crystal; symmetry; system; theory; remark; result
Y3MgIn; Cmcm; -; r²SCAN; -; E_form -0.33 eV per atom
Ba3SeO6; R-3; (11-20)-oriented surface; DD-RSH-CAM, as a correction to r2SCAN; about 1.2 eV less on a face of like energy; "E_vac − E_CBM (DD-RSH-CAM) 0.72 eV; ionisation potential of the most stable crystal face calculated with DD-RSH-CAM 7.20 eV"
gamma-B; -; -; a search for surface states (r2SCAN); may differ on a face or cut of like energy; "theoretical extent of unoccupied surface states into the band gap 0.66 eV; theoretical energy by which filled surface states extend into the bandgap 0.29 eV; theoretical total extent of surface states into the band gap 0.95 eV"
SrCoRuO5; C2/c; -; r²SCAN; -; theoretical minimum direct energy gap 0.60 eV
Zr3Pd3Al2; P63/mcm; -; r²SCAN; -; E_form -0.74 eV per atom
BaSr11Co6Si12O42; P1; -; r2SCAN+U; -; "ρ_calc 4.06 g/cc; decomposition energy (negative if stable) 1 meV atom⁻¹"
BaRh2P2; I4/mmm; (105)-oriented surface; r²SCAN; -; electron work function 2.93 eV
wolframite-type MgMoO4; P2/c; -; r2SCAN+U; -; magnetic moment 0.00 Bohr magnetons per atom